{"formula": "Mn3PtN", "sg": "P-4m2, No. 115", "xc": "r2SCAN", "B_0 [GPa]": 139}
{"formula": "BaPdGa6", "sg": "P4/mmm, No. 123", "case": "(001) plane strained biaxially by +1%", "xc": "PBEsol", "remark": "doubtful", "density of states N(E) averaged over approximately E_F ± 0.2 eV [states/eV per atom]": 0.355}
{"formula": "SrGa2", "sg": "P6/mmm", "case": "+4.5% uniaxial strain along [1-100]", "xc": "r2SCAN", "avg. transverse strain ε_T [%]": -0.751}
{"formula": "Pb3Ge3S2Se4", "sg": "P-3m1, No. 164", "xc": "PBEsol", "remark": "doubtful: the gap is so narrow that the bands may be crossed or inverted", "computed minimum direct energy gap [eV]": 0.030}
{"formula": "SrCaY2O8", "sg": "Cm, No. 8", "xc": "MACE-MPA-0 (machine-learned potential)", "atomic volume [A^3/atom]": 14.8}
{"formula": "MgAg2TeSe4", "sg": "Imma, No. 74", "case": "(010) plane strained biaxially by -0.5%", "xc": "PBEsol", "atomic volume [A^3/atom]": 21.5}
{"formula": "SnCd3SeTe3", "sg": "Amm2, No. 38", "case": "+3% shear, axes [100] and [010]", "xc": "HSE06", "computed energy band gap [eV]": 0.54}
{"formula": "Co3Si", "sg": "Cmcm, No. 63", "xc": "PET-OMat-S (machine-learned potential)", "relative energy vs. the P63/mmc polymorph [meV atom⁻¹]": -60.85}
{"formula": "NaNbWO6", "sg": "P-421m", "case": "-0.5% biaxial strain in the (001) plane", "xc": "HSE06", "atomic volume [A^3/atom]": 12.4}
{"formula": "Sc2Hf5ZrN8", "sg": "I4/mmm, No. 139", "case": "(110) plane strained biaxially by -1%", "xc": "MACE-MPA-0 (machine-learned potential)", "atomic volume [A^3/atom]": 11.5}
{"formula": "SrCaSSe", "sg": "R3m, No. 160", "xc": "SCAN+rVV10", "atomic volume [A^3/atom]": 26.6}
{"formula": "AgAlSe2O8", "sg": "C2/m", "case": "at 2 GPa", "xc": "HSE06+BSE", "binding energy E_bind of the lowest momentum-direct exciton [eV]": 1.031, "BSE refractive index at 589 nm": 1.825}
{"formula": "Mo5Ni2", "sg": "C2/m, No. 12", "xc": "PET-OMat-S (machine-learned potential)", "lowest zone-centre optic mode frequency (negative when imaginary) [cm-1]": -60.49}
{"formula": "PbCdZn2Se4", "sg": "P3m1, No. 156", "xc": "PBEsol", "direction-averaged hole mass m_h (harmonic mean) [m₀]": 0.626}
{"formula": "Ba4Pt2AuZn", "sg": "P-6m2, No. 187", "case": "(11-20) plane strained biaxially by +2.4%", "xc": "sX-LDA", "computed energy band gap [eV]": 0.00}
{"formula": "CuPt-type InGaAs2", "xc": "TASK", "optical absorption threshold at 10 per micron [eV]": 2.254, "reflectivity R(λ = 589 nm) [%]": 32.11, "refractive index at 589 nm": 3.581, "optical extinction coefficient at a wavelength of 589 nm": 0.336, "refractive index at 193 nm": 1.731, "optical extinction coefficient at a wavelength of 193 nm": 2.271}
{"formula": "B2 TiAu", "sg": "Pm-3m", "case": "at 2.5 GPa", "xc": "r²SCAN+SOC", "computed energy band gap [eV]": 0.00}
{"formula": "SnSiC2", "sg": "Pmm2, No. 25", "xc": "PBEsol", "density of states N(E) averaged over approximately E_F ± 0.2 eV [states/eV per atom]": 0.335, "average Fermi velocity [10⁵ m/s]": 6.742}
{"formula": "Fe5Sn2Si", "sg": "Cmmm, No. 65", "xc": "PBEsol", "remark": "not the ground state", "maximum first-shell bond length around tin [angstrom]": 3.052}
{"formula": "Sr2In2Bi", "sg": "Cmmm, No. 65", "xc": "AM05", "computed energy band gap [eV]": 0.00}
{"formula": "Ga2AlB2N5", "sg": "R3m, No. 160", "case": "at 3 gigapascals", "xc": "HSE06+BSE", "BSE refractive index at 589 nm": 2.303}
{"formula": "Pb7Bi3O2", "sg": "I4/mmm, No. 139", "xc": "r2SCAN", "atomic volume [A^3/atom]": 28.4}
{"formula": "LuLi6Se8", "sg": "Fm-3m", "xc": "r2SCAN", "atomic volume [A^3/atom]": 29.5}
{"formula": "Ni2Ag2Cu3Al3", "sg": "Cm, No. 8", "xc": "EAM (force field)", "Voigt–Reuss–Hill shear modulus [GPa]": 20.72, "E_Hill [GPa]": 58.09, "Hill-averaged Poisson ratio": 0.402, "longitudinal sound velocity v_l (polycrystalline) [km/s]": 4.361, "v_t (polycrystal) [km/s]": 1.765, "Θ_D (elastic) [K]": 240.8}
{"formula": "HgZnSSe", "sg": "R3m, No. 160", "case": "(0001) plane strained biaxially by +3%", "xc": "PET-MAD-S 1.6+D3(BJ) (machine-learned potential)", "atomic volume [A^3/atom]": 24.7}
{"formula": "C4H12Cl2CoN20", "sg": "P4nc, No. 104", "case": "at 4 gigapascals", "xc": "r²SCAN+rVV10", "magnetic moment [μB/atom]": 0.03}
{"formula": "Pb4H8N2S2", "sg": "C2/c", "xc": "HSE06", "computed minimum direct energy gap [eV]": 2.251, "direction-averaged hole mass m_h (harmonic mean) [m₀]": 0.540}
{"formula": "Sn2Si5C", "sg": "I-4, No. 82", "case": "(001) biaxial strain, ε_∥ = +3.6%, ε_⊥ = 0", "xc": "vdW-DF-cx", "energy relative to the unstrained structure [meV atom⁻¹]": 30.28, "average in-plane normal stress (+ tensile, − compressive) [GPa]": 6.061}
{"formula": "COS", "sg": "R3m", "xc": "AFQMC", "atomization energy per atom [eV/atom]": 4.944}
{"formula": "TiNbCu4Al2", "sg": "P4/mmm, No. 123", "case": "(001) plane strained biaxially by +2%", "xc": "SCAN+rVV10", "remark": "doubtful", "magnetic moment [μB/atom]": 0.13}
{"formula": "Rh3Zn2As", "sg": "P-3m1, No. 164", "case": "using the Rh3Zn2Sb cell parameters", "xc": "PBEsol", "density of states N(E) averaged over approximately E_F ± 0.2 eV [states/eV per atom]": 0.390}
{"formula": "Sr2Ti2Sb2OF2", "sg": "I4/mmm", "xc": "BLYP", "density of states N(E) averaged over approximately E_F ± 0.2 eV [states/eV per atom]": 0.431}